Calculated properties

Within r2SCAN meta-GGA, Sc3MgO (space group Cm) is found to have an elastic constant (C44) of 40.7 GPa, an elastic constant (C55) of 40.4 GPa, an elastic constant (C66) of 37.9 GPa, an elastic constant (C15) of -4.5 GPa, an elastic constant (C25) of 0.6 GPa and an elastic constant (C35) of -2.5 GPa.